DFT results

formula, space group, case, method, remark, result
Sr2Cu2GaGe3, Amm2, -, HISS, -, density of states within about 0.2 eV of the Fermi level 0.327 states/eV per atom
C8H26Al2N4, P-1, pressure: 1.5 GPa, GLLB-SC, doubtful, hole mass (harmonic mean over directions) 3.252 m_e
TaW3Mo4Ru4Pt4, Immm, -, HSE06 hybrid DFT, -, volume 15 Å³ per atom
Sc2Fe2CSn2, C2/m, ferromagnetically ordered, r2SCAN meta-GGA, -, lattice constant a 11.19 Å; lattice constant b 3.387 Å; lattice constant c 7.411 Å; density 6.208 g/cm³; mean distance to the nearest neighbour 2.253 Å; β of the conventional cell 120.8 °